We ran LAK on the (001) surface plane of ordered Ga0.2Al0.8N (Immm) (21.7 Å thick film) and found that its E_vac − E_VBM is 4.8 eV.

We ran PET-MAD-S 1.6 (machine-learned potential) on a neutral Cu-site vacancy (VCu) (6-fold site) in MgCu5 (F-43m) (48-atom cell, Cu-rich growth conditions) and found that its formation energy E_f is 1.0 eV.

We ran DFT-PBEsol on Ru substituting for Fe in FeCo7 (Fm-3m) (1 in 4) and found that its N(E) within ~0.4 eV of EF is 1.218 states/eV per atom, its spin polarisation near the Fermi level is -39.68 % and its largest local magnetic moment (spin contribution) is 2.510 μB.

We ran DFT-PBEsol on the (100) surface plane of CoCu5Al (I4mm) (6.5 Å thick film) and found that its work function is 4.4 eV.